DFT results

formula  symmetry  case  method  density of states N(E) averaged over approximately EF ± 0.2 eV [states/eV per atom]
(010)-oriented Y3GeTe2 surface  C2/m  thickness t = 6.3 Å  DFT-HSE06  0.343